First-principles data

[hybrid DFT (HSE06)] bixbyite diindium trioxide, diffusion of O-site F via O vacancies, q = +3 (remark: The guest and the vacancy have formal charges of one sign, so they may repel, and be kept together only by the definition): migration barrier (in all three dimensions) = 1.03 eV, top of the highest hop in which the guest moves = 0.85 eV
[DFT (r2SCAN)] LaPdAs (P6_3/mmc): formation energy = -1.40 eV per atom
[r²SCAN+rVV10] KNbOBr4 (C2): calculated least direct gap = 2.11 eV
[hybrid DFT (HSE06)] BaCaGa4O8 (Imm2), (100) surface, ending in O over Ga2O2, from the bulk band edges: electron affinity = 2.82 eV
[hybrid DFT (HSE06)] Zr2N2Se (P6_3/mmc), N-site O: transition level above valence band (+1/0) = 1.14 eV, transition level below conduction band (+1/0) = 0.01 eV
[r²SCAN with HSE06 band edges] Li4Ca2MgSi2N6 (C2/m), N-site C, 4i site, fractional coordinates 0.38, 0, 0.69, growth regime where this defect forms most readily: formation energy with Fermi level at valence band top (charge +1) = 1.06 eV, formation energy with Fermi level at valence band top (charge 0) = 1.54 eV, formation energy with Fermi level at valence band top (charge -1) = 3.16 eV
[DD-RSH-CAM] Ga2SbSe4 (P4/nnc), Se-site I: transition level above valence band (+1/-3) = 1.94 eV, transition level below conduction band (+1/-3) = 0.76 eV
[r²SCAN with HSE06 band edges] Mg3TeO6 (R3), O vacancy, site 9b at 0.05 0.37 0.28 (remark: further charges may be stable): unpaired electrons (charge +2) = 0.00, unpaired electrons (charge +1) = 1, unpaired electrons (charge 0) = 0.00
[hybrid DFT (HSE06)] DyP5 (P21/m), (010) surface, ending in DyP over P, from the bulk band edges (remark: 4f levels left out): ionization potential = 4.66 eV
[r²SCAN+rVV10 with HSE06 band edges] molybdenum(IV) telluride (P-6m2), Te-site I, 2h position, fractional coordinates 1/3, 2/3, 0.08: zero phonon line (hole capture at charge 0) = 1.05 eV, relaxation energy (hole capture at charge 0) = 0.11 eV, mean phonon energy (hole capture at charge 0) = 22 meV, lower bound on the Huang Rhys factor (hole capture at charge 0) = 5.1, classical barrier to nonradiative capture (hole capture at charge 0) = 1.92 eV, emission peak if radiative (hole capture at charge 0) = 0.93 eV
[r²SCAN with HSE06 band edges] La3YO6 (Ia-3), O-site Cl, optimal growth conditions for forming the defect (remark: further charges may be stable): formation energy with Fermi level in mid gap = -0.12 eV
[DFT (r2SCAN)] Pd7Ga3 (C2/m), (010) surface, ending in Pd7Ga3 over Pd7Ga3: outer atoms move out from slab middle (Pd) = -0.04 Å
[r²SCAN with HSE06 band edges] ZnAlAsSe (R3m), H interstitial, optimal growth conditions for forming the defect: formation energy with Fermi level in mid gap = 1.89 eV
[DFT (r2SCAN)] Ta2Co (I4/mcm), neutral vacant Co site, μ_Co at the Co-rich limit: formation energy = 2.60 eV
[DFT (r2SCAN)] ZrMn4Al8 (I4/mmm), (101) facet, terminated by half a plane of Al over Al and Mn2Al2 and, on the other side, terminated by half a plane of Al over ZrMn2Al2: mean surface energy = 1.71 J/m², mean tensile surface stress averaged over directions = 0.2 N/m
[DFT (r2SCAN)] Fe3Al2Si3 (P-1), (010) surface, ending in Si over Al, from the bulk band edges: electron affinity = 4.23 eV
[r²SCAN with HSE06 band edges] fergusonite LaNbO4 (C2/c), O vacancy, site 8f at 0.15 0.29 0.66 (remark: further charges may be stable): zero phonon line (hole capture at charge +1) = 3.65 eV, relaxation energy (hole capture at charge +1) = 1.33 eV, mean phonon energy (hole capture at charge +1) = 46 meV, lower bound on the Huang Rhys factor (hole capture at charge +1) = 28.9, classical barrier to nonradiative capture (hole capture at charge +1) = 1.02 eV, emission peak if radiative (hole capture at charge +1) = 2.32 eV
[DFT (r2SCAN)] zinc-blende GaAs (F-43m), Sn on Ga's site next to Sn on Ga's site: binding energy (positive if they attract) (Sn_Ga(+1) + Sn_Ga(+1) → Sn_Ga–Sn_Ga(+2)) = -0.28 eV
[r²SCAN with HSE06 band edges] MgMo3S4 (P-1), S-site Br, 2i site, fractional coordinates 0.21, 0.67, 0.2, growth regime where this defect forms most readily: formation energy with Fermi level in mid gap = 1.51 eV
[DFT (r2SCAN)] holmium dodecaboride (Fm-3m), (110) facet, terminated by half a plane of HoB2 over 5 B: work function = 3.64 eV [experiment: HoB12 (phase not stated): work function = 4.43 eV (compact sample, effective value at 1900 K, thermionic emission)]
[DD-RSH-CAM] sillenite Bi12GeO20, Bi-site Pb: transition level above valence band (+1/-1) = 1.46 eV, transition level below conduction band (+1/-1) = 2.81 eV
[r²SCAN+rVV10 with HSE06 band edges] anti-K2NiF4-type Ca4Bi2O, O interstitial (remark: further charges may be stable): transition level above valence band (0/-2) = 0.50 eV, transition level below conduction band (0/-2) = 0.93 eV
[r²SCAN+rVV10] Ca5Sn2As6 (Pbam), self-localized electron (remark: no self-trapped carrier was found): trapping energy = 0.00 eV
[hybrid DFT (HSE06)] zinc-blende InP (F-43m), Be on In's site next to interstitial H: net spin moment (charge 0) = 0 μB